Calculated properties

- La2NiCu3 in Pmm2: DFT-r2SCAN calculated VBM–CBM gap 0.00 eV